Simulation summary

formula; space group; method; minimum optical phonon frequency ω_min at the Γ point (imaginary modes negative) [1/cm]
CaSr3O; Pm-3m; GGA-PBEsol; -82.84